Computed values

C16H14N2O4S (P21); r²SCAN+rVV10; nearest-neighbour H–N distance 1.02 Å; nearest-neighbour C–H distance 1.08 Å; nearest-neighbour C–N distance 1.15 Å; nearest-neighbour C–O distance 1.22 Å; nearest-neighbour spacing d(C–C) 1.38 Å; nearest-neighbour O–S distance 1.43 Å
Cs3CuCl5 (No. 97); r²SCAN+U+rVV10; nearest-neighbour Cu–Cl distance 2.24 Å; nearest-neighbour Cs–Cl distance 3.38 Å
BaHgZnF6 (No. 149); DFT (r2SCAN); nearest-neighbour Zn–F distance 2.04 Å; nearest-neighbour Hg–F distance 2.30 Å; nearest-neighbour Ba–F distance 2.62 Å
CaPd3Au2 (No. 191); DFT (r2SCAN); nearest-neighbour spacing d(Pd–Pd) 2.70 Å; nearest-neighbour Pd–Au distance 2.74 Å; nearest-neighbour Ca–Au distance 3.11 Å
Tl2CuZnF6 (No. 139); r²SCAN+U; nearest-neighbour Cu–F distance 1.93 Å; nearest-neighbour Zn–F distance 1.95 Å; nearest-neighbour Tl–F distance 2.86 Å
AgNiP4O12 (No. 15); r²SCAN+U; nearest-neighbour P–O distance 1.47 Å; nearest-neighbour Ni–O distance 2.00 Å; nearest-neighbour Ag–O distance 2.12 Å
CdAu2Br8 (No. 15); r²SCAN+rVV10; nearest-neighbour Au–Br distance 2.43 Å; nearest-neighbour Cd–Br distance 2.76 Å
ordered LaGe1.5Si0.5 (No. 44); DFT (r2SCAN); nearest-neighbour Ge–Si distance 2.44 Å; nearest-neighbour spacing d(Ge–Ge) 2.56 Å; nearest-neighbour La–Ge distance 3.27 Å
Ba6PtAgAu (No. 163); DFT (r2SCAN); nearest-neighbour Ba–Pt distance 3.15 Å; nearest-neighbour Ba–Au distance 3.27 Å; nearest-neighbour Ba–Ag distance 3.42 Å
Sn2GeBr6 (No. 164); r²SCAN+rVV10; nearest-neighbour Ge–Br distance 2.85 Å; nearest-neighbour Sn–Br distance 2.98 Å
TlSH (Cmcm); DFT (r2SCAN); nearest-neighbour H–S distance 1.35 Å; nearest-neighbour Tl–S distance 3.29 Å
Na2LiMnCl6 (No. 1); r²SCAN+U; nearest-neighbour Mn–Cl distance 2.30 Å; nearest-neighbour Li–Cl distance 2.37 Å; nearest-neighbour Na–Cl distance 2.71 Å
TiVWMo (No. 216); DFT (r2SCAN); nearest-neighbour Ti–Mo distance 2.71 Å; nearest-neighbour V–W distance 2.71 Å
PtCu5 (No. 65); DFT (r2SCAN); nearest-neighbour spacing d(Cu–Cu) 2.51 Å; nearest-neighbour Pt–Cu distance 2.60 Å
SrBi2S4 (Pnma); r²SCAN+rVV10; nearest-neighbour Bi–S distance 2.73 Å; nearest-neighbour Sr–S distance 3.05 Å
Ba2Pd6CuGe (C2/m); DFT (r2SCAN); nearest-neighbour Pd–Ge distance 2.46 Å; nearest-neighbour Pd–Cu distance 2.56 Å; nearest-neighbour Ba–Pd distance 3.19 Å
Ca2CoTiO6 (No. 14); r²SCAN+U; nearest-neighbour Co–O distance 1.87 Å; nearest-neighbour Ti–O distance 1.94 Å; nearest-neighbour Ca–O distance 2.34 Å
C11H10Cl2N2O4 (P-1); r²SCAN+rVV10; nearest-neighbour C–Cl distance 1.73 Å
ordered In0.5Ga0.5Sn (No. 123); DFT (r2SCAN); nearest-neighbour In–Ga distance 3.22 Å; nearest-neighbour spacing d(Sn–Sn) 3.22 Å
Ni14IrGa (No. 38); DFT (r2SCAN); nearest-neighbour spacing d(Ni–Ni) 2.45 Å; nearest-neighbour Ir–Ga distance 2.49 Å
C14H12N4O2S (P-1); r²SCAN+rVV10; nearest-neighbour spacing d(C–C) 1.37 Å; nearest-neighbour C–S distance 1.71 Å
NiAu2Sn2 (No. 141); DFT (r2SCAN); nearest-neighbour Ni–Sn distance 2.50 Å; nearest-neighbour Ni–Au distance 2.72 Å
Co2NiInN (P4/mmm); DFT (r2SCAN); nearest-neighbour Co–N distance 1.90 Å; nearest-neighbour Ni–N distance 1.95 Å; nearest-neighbour Ni–In distance 2.68 Å
Ag5In2Sn (No. 139); DFT (r2SCAN); nearest-neighbour spacing d(Ag–Ag) 2.97 Å; nearest-neighbour Ag–In distance 2.97 Å; nearest-neighbour Ag–Sn distance 2.97 Å